Nb, biaxially strained by -1.6% in the (110) plane
functional: rev-vdW-DF2
spectral reflectance at 589 nm: 57.51 %
index of refraction at 589 nm: 3.237
imaginary part of the refractive index at 589 nm: 3.538
index of refraction at 193 nm: 0.709
imaginary part of the refractive index at 193 nm: 2.797
experiment: unstrained Nb (Im-3m): refractive index = 2.83 (at 632.8 nm)

Cu3Au-type Pd<sub>3</sub>Pb
functional: PBEsol
spectral reflectance at 589 nm: 70.14 %
index of refraction at 589 nm: 3.204
imaginary part of the refractive index at 589 nm: 5.024
imaginary part of the refractive index at 193 nm: 1.846